Within PBEsol, an Al$_4$Co$_3$(110) slab (C2/m) (10.9 Å film) is found to have a surface formation energy of 1.85 J/m2.
The (11-20) surface of TiSiC2 (P63mc) (8.1 Å film) was studied in PBE, where its surface formation energy equals 1.94 J/m2.
The (110) surface of bcc Fe (Im-3m) (7.9 Å film) was studied in MEAM (force field), where its surface formation energy equals 2.35 J/m2. Experimentally, Fe (Im-3m) has a mean surface energy of 2 J/m².
Within RPBE, the (11$\bar{2}$0) facet of Al$_2$O$_3$ (aluminum(III) oxide) (R$\bar{3}$) (9.6 Å film) (remark: doubtful: it includes the strain energy of another functional's geometry) is found to have a surface formation energy of 1.40 J/m2. In experiments on Al2O3 (phase not stated), the mean surface energy is 0.905 J/m² (face).
Within PBEsol, a Ru$_2$GeSi(110) slab (P4/mmm) (6.3 Å film) is found to have a surface formation energy of 1.77 J/m2.
Within PBEsol, the (100) facet of ScAlO$_3$ (scandium orthoaluminate) (C2/m) (12.3 Å film) is found to have a surface formation energy of 0.61 J/m2.
Within PET-MAD-S 1.6 (machine-learned potential), a NbTa(010) slab (Cmmm) (4.6 Å film) is found to have a surface formation energy of 2.40 J/m2.
Within r2SCAN, a Ni$_4$Pt$_3$(100) slab (C2/m) (16.0 Å film) (remark: doubtful: it includes the strain energy of another functional's geometry) is found to have a surface formation energy of 2.13 J/m2.